Simulation summary

CaMgSe2 (P4/mmm) by PET-OMAD-S+D3(BJ) (machine-learned potential) -> C44 29.22 GPa, ν_VRH 0.238, speed of sound (longitudinal, polycrystalline) 5.245 km s⁻¹, polycrystalline transverse sound velocity 3.076 km s⁻¹, ΘD (elastic) 362.5 K
AgCuAl4 (P3m1, #156) by PBEsol -> C44 51.40 GPa, isotropically averaged Drude plasma energy 8.033 eV, free-carrier plasma energy in the ab plane 7.918 eV, unscreened plasma frequency along c 8.257 eV, orientationally averaged ρλ figure of merit 9.035 10⁻¹⁶ Ω m², in-plane ρ0 × λ (⊥ c) 9.028 10⁻¹⁶ Ω m²
Cs2NaLiSe2 (P-4m2, #115) by PET-MAD-S 1.6 (machine-learned potential) -> C44 8.98 GPa, ν_VRH 0.276, speed of sound (longitudinal, polycrystalline) 2.946 km s⁻¹, polycrystalline transverse sound velocity 1.639 km s⁻¹, ΘD (elastic) 172.4 K
ZnPbP2 (I-42d) by LDA -> C44 52.44 GPa, frequency of the highest optical mode at Γ in the computed cell 351.1 cm⁻¹, ν_VRH 0.264, speed of sound (longitudinal, polycrystalline) 4.496 km s⁻¹, polycrystalline transverse sound velocity 2.547 km s⁻¹, ΘD (elastic) 298.5 K
GaAlN2 (R3m) by PET-OMAD-S (machine-learned potential) -> C44 92.86 GPa, ν_VRH 0.261, Vickers hardness predicted by an empirical model 16.11 GPa, speed of sound (longitudinal, polycrystalline) 8.349 km s⁻¹, polycrystalline transverse sound velocity 4.748 km s⁻¹, ΘD (elastic) 707.9 K
TaTiMn4 (F-43m, #216) by r2SCAN (remark: doubtful) -> C44 103.0 GPa, maximum local spin moment 1.879 Bohr magnetons, ν_VRH 0.269, speed of sound (longitudinal, polycrystalline) 5.856 km s⁻¹, polycrystalline transverse sound velocity 3.290 km s⁻¹, ΘD (elastic) 460.3 K
BeZnSn2As4 (I-42m) by MACE-MPA-0 (machine-learned potential) -> C44 36.19 GPa, ν_VRH 0.308, speed of sound (longitudinal, polycrystalline) 4.432 km s⁻¹, polycrystalline transverse sound velocity 2.334 km s⁻¹, ΘD (elastic) 267.8 K
scheelite-type zirconium germanate, at p = 5 GPa by PET-OMAD-S (machine-learned potential) -> C44 79.25 GPa, ν_VRH 0.327, speed of sound (longitudinal, polycrystalline) 7.671 km s⁻¹, polycrystalline transverse sound velocity 3.886 km s⁻¹, ΘD (elastic) 598.8 K
CaAl2Si2O8 (P-3) by rigid-ion Morse (force field) -> C44 44.31 GPa, ν_VRH 0.305, speed of sound (longitudinal, polycrystalline) 7.912 km s⁻¹, polycrystalline transverse sound velocity 4.192 km s⁻¹, ΘD (elastic) 602.4 K; vs measured: CaAl2Si2O8 (Ca-feldspar, P-1): Poisson's ratio = 0.303; CaAl2Si2O8 (P-1): Debye temperature = 546 K (298 K, from elastic constants); CaAl2Si2O8 (anorthite, P-1): transverse speed of sound = 3.8 km/s; CaAl2Si2O8 (plagioclase, P-1): longitudinal speed of sound = 7.29 km/s (polycrystal)
PbSn4Se5 (R-3m, #166) by PBEsol -> C44 50.67 GPa, ν_VRH 0.259, speed of sound (longitudinal, polycrystalline) 3.823 km s⁻¹, polycrystalline transverse sound velocity 2.182 km s⁻¹, ΘD (elastic) 241.5 K
Ni3Zn3Ge (R-3m) by HSE06 -> C44 41.00 GPa, ν_VRH 0.357, speed of sound (longitudinal, polycrystalline) 4.901 km s⁻¹, polycrystalline transverse sound velocity 2.312 km s⁻¹, ΘD (elastic) 328.0 K
SrAu2MgSn (I-4m2, #119) by PET-MAD-S 1.6 (machine-learned potential) -> C44 25.83 GPa, ν_VRH 0.356, speed of sound (longitudinal, polycrystalline) 3.316 km s⁻¹, polycrystalline transverse sound velocity 1.566 km s⁻¹, ΘD (elastic) 181.7 K